We ran r²SCAN on HfZr2N4 (space group Cmcm, no. 63) and found that its volume per atom is 12.2 Å^3/atom.
When Mn6FeZnN2 (space group P4/mmm) is calculated with r²SCAN, the volume per atom is 12.2 Å^3/atom.
We ran r²SCAN on LaRhSn (space group P-62m, no. 189) and found that its volume per atom is 23.0 Å^3/atom.
We ran r²SCAN on Ti3V3N (space group Fd-3m, no. 227) and found that its volume per atom is 13.3 Å^3/atom.